First-principles data

| crystal | space group | system | experiment | theory | result |
|---|---|---|---|---|---|
| GdRu2Si2 | I4/mmm | - | - | r²SCAN | mass density 8.25 g/cm3; energy relative to the most stable decomposition products -163 meV atom⁻¹; E$_{coh}$ 6.13 eV atom⁻¹; N(E$_F$) 0.46 per eV per atom |
| Pd$_4$Se | P-42$_1$c, No. 114 | - | density = 10.74 g/cm³ (pycnometry) | HSE06 | mass density 10.69 g/cm3; energy relative to the most stable decomposition products -29 meV atom⁻¹ |
| Pd$_4$GeP | Pnma, No. 62 | - | - | r²SCAN | mass density 9.99 g/cm3; energy relative to the most stable decomposition products 30 meV atom⁻¹; E$_{coh}$ 4.43 eV atom⁻¹; N(E$_F$) 0.29 per eV per atom |
| Ba$_{16}$O$_{15}$(O$_2$) | I4/mmm, No. 139 | no spin | - | r²SCAN | mass density 5.92 g/cm3; E$_{coh}$ 5.14 eV atom⁻¹ |
| Hf$_9$N$_8$Te$_8$ | Pm, No. 6 | - | - | r²SCAN | mass density 7.82 g/cm3; energy relative to the most stable decomposition products 66 meV atom⁻¹; E$_{coh}$ 5.92 eV atom⁻¹; N(E$_F$) 0.19 per eV per atom |
| FrRbS | P-62m | - | - | rev-vdW-DF2 | mass density 5.01 g/cm3; energy relative to the most stable decomposition products 13 meV atom⁻¹ |
| Zr$_6$Au$_3$C$_4$ | P6$_3$/mmc, No. 194 | - | - | r²SCAN | mass density 9.47 g/cm3; E$_{coh}$ 6.60 eV atom⁻¹; N(E$_F$) 0.37 per eV per atom |
| V5Ni2Ge | Pmm2 | - | - | r²SCAN | mass density 7.40 g/cm3; energy relative to the most stable decomposition products 65 meV atom⁻¹; E$_{coh}$ 4.80 eV atom⁻¹; N(E$_F$) 0.90 per eV per atom |
| Ti$_4$BN$_2$ | Cmcm, No. 63 | - | - | r2SCAN+rVV10 | mass density 5.00 g/cm3; energy relative to the most stable decomposition products 24 meV atom⁻¹; E$_{coh}$ 6.57 eV atom⁻¹; N(E$_F$) 0.36 per eV per atom |
| CsTiTaO$_5$ | Pnma, No. 62 | - | - | r²SCAN | mass density 5.91 g/cm3; energy relative to the most stable decomposition products -5 meV atom⁻¹; E$_{coh}$ 6.50 eV atom⁻¹ |
| sodium disilicate | Pbcm, No. 57 | - | Na2Si2O5 (monoclinic, P21/c): density = 2.6 g/cm³ | r²SCAN | mass density 2.38 g/cm3; energy relative to the most stable decomposition products 14 meV atom⁻¹; E$_{coh}$ 5.57 eV atom⁻¹ |
| SrCa$_2$N$_2$ | P-3m1, No. 164 | - | - | r²SCAN | mass density 3.53 g/cm3; energy relative to the most stable decomposition products 37 meV atom⁻¹; E$_{coh}$ 3.94 eV atom⁻¹ |
| Ra2CdO3 | Pnma | - | - | r2SCAN+rVV10 | mass density 8.70 g/cm3; energy relative to the most stable decomposition products -5 meV atom⁻¹; E$_{coh}$ 4.39 eV atom⁻¹ |
| aluminium phosphide | P-3m1, No. 164 | - | AlP (F-43m): cohesive energy = 4.26 eV per atom; AlP (cubic, F-43m): density = 2.4 g/cm³ (300 K) | r2SCAN+rVV10 | mass density 2.28 g/cm3; energy relative to the most stable decomposition products 226 meV atom⁻¹; E$_{coh}$ 4.15 eV atom⁻¹ |
| NaGdCu8Mg2Si4Te4Se12 | Pm | - | - | r²SCAN | mass density 5.09 g/cm3; energy relative to the most stable decomposition products 75 meV atom⁻¹; E$_{coh}$ 3.64 eV atom⁻¹ |
| ZrGeAs | P4/nmm | - | - | r²SCAN | mass density 6.98 g/cm3; energy relative to the most stable decomposition products 73 meV atom⁻¹; E$_{coh}$ 4.96 eV atom⁻¹; N(E$_F$) 0.30 per eV per atom |
| actinium(III) sulfide | Pnma, No. 62 | - | Ac2S3 (cubic, I-43d): density = 6.75 g/cm³ (298 K) | r²SCAN | mass density 6.51 g/cm3; energy relative to the most stable decomposition products 8 meV atom⁻¹; E$_{coh}$ 5.71 eV atom⁻¹ |
| Ta$_4$PtC$_3$ | P6$_3$/mmc, No. 194 | - | - | r²SCAN | mass density 15.66 g/cm3; energy relative to the most stable decomposition products 40 meV atom⁻¹; E$_{coh}$ 8.20 eV atom⁻¹; N(E$_F$) 0.31 per eV per atom |
| VW$_4$O$_{12}$ | Immm, No. 71 | - | - | r²SCAN | mass density 7.79 g/cm3; energy relative to the most stable decomposition products 94 meV atom⁻¹; E$_{coh}$ 6.40 eV atom⁻¹; N(E$_F$) 0.22 per eV per atom |
| ilmenite AgSbO3 | R-3 | - | - | r²SCAN | mass density 6.66 g/cm3; energy relative to the most stable decomposition products 16 meV atom⁻¹; E$_{coh}$ 3.89 eV atom⁻¹ |
| CsK$_7$Si$_8$ | P23, No. 195 | - | - | r2SCAN+rVV10 | mass density 2.07 g/cm3; energy relative to the most stable decomposition products 5 meV atom⁻¹; E$_{coh}$ 3.01 eV atom⁻¹ |
| NiTi$_{13}$Sn$_2$O$_{32}$ | Immm, No. 71 | - | - | r2SCAN+U | mass density 4.67 g/cm3; energy relative to the most stable decomposition products 48 meV atom⁻¹; N(E$_F$) 0.09 per eV per atom |
| Zn3W3O8 | R-3m | - | - | r²SCAN | mass density 9.38 g/cm3; energy relative to the most stable decomposition products 77 meV atom⁻¹; E$_{coh}$ 5.42 eV atom⁻¹ |
| IrPt | C2/m, No. 12 | - | - | r²SCAN | mass density 21.82 g/cm3; energy relative to the most stable decomposition products 19 meV atom⁻¹; E$_{coh}$ 6.36 eV atom⁻¹; N(E$_F$) 1.05 per eV per atom |
| Cd2BeTe3 | P21/c | - | - | r2SCAN+rVV10 | mass density 5.53 g/cm3; energy relative to the most stable decomposition products 53 meV atom⁻¹; E$_{coh}$ 2.79 eV atom⁻¹ |
| Cd$_4$BeS$_5$ | I-4, No. 82 | - | - | r2SCAN+rVV10 | mass density 4.60 g/cm3; energy relative to the most stable decomposition products 21 meV atom⁻¹; E$_{coh}$ 3.31 eV atom⁻¹ |
| 1T-silicon ditelluride | - | - | SiTe2 (CdI2 type, P-3m1): density = 4.39 g/cm³ (pycnometry) | r2SCAN+rVV10 | mass density 5.62 g/cm3; energy relative to the most stable decomposition products 121 meV atom⁻¹; E$_{coh}$ 3.24 eV atom⁻¹; N(E$_F$) 0.49 per eV per atom |
| Nb$_3$PbC$_2$S$_2$ | R-3m, No. 166 | - | - | r²SCAN | mass density 7.40 g/cm3; energy relative to the most stable decomposition products 37 meV atom⁻¹; E$_{coh}$ 6.21 eV atom⁻¹; N(E$_F$) 0.43 per eV per atom |
| CaGe2 | P-3m1 | - | - | r²SCAN | mass density 4.46 g/cm3; energy relative to the most stable decomposition products 25 meV atom⁻¹; E$_{coh}$ 3.82 eV atom⁻¹; N(E$_F$) 0.11 per eV per atom |
| Zr2CoGa8 | P4/mmm | - | - | r²SCAN | mass density 7.41 g/cm3; energy relative to the most stable decomposition products 9 meV atom⁻¹; E$_{coh}$ 3.97 eV atom⁻¹; N(E$_F$) 0.36 per eV per atom |
| VMoC | P2$_1$/c, No. 14 | - | - | r²SCAN | mass density 7.57 g/cm3; energy relative to the most stable decomposition products 61 meV atom⁻¹; E$_{coh}$ 6.34 eV atom⁻¹; N(E$_F$) 0.57 per eV per atom |
| MgCoO$_3$ | P-1, No. 2 | - | - | r2SCAN+U | mass density 4.65 g/cm3; energy relative to the most stable decomposition products 97 meV atom⁻¹ |